Computed values

(CH3)2NNH2(ads) → CH3N(CH2)NH2(ads) + H(ads) on Mo(110) at an I precoverage of 5.3 nm⁻², 1.12 nm² surface supercell
functional: RPBE//rev-vdW-DF2
remark: the barrier may be too high, as the path starts above the reactants' lowest state; any barrier to entering the layer is left out
transition-state energy referenced to the vapour-phase reactant: 1.63 eV

HCOOH* → COOH* + H* on Ru(0001) precovered with 1.3 hfac nm⁻², 1.59 nm² cell, hfac: hexafluoroacetylacetonate
functional: r²SCAN+rVV10//rev-vdW-DF2
remark: the same calculation in rev-vdW-DF2 missed its lab check on clean surfaces' barriers; any barrier to entering the layer is left out
transition-state energy referenced to the vapour-phase reactant: -1.09 eV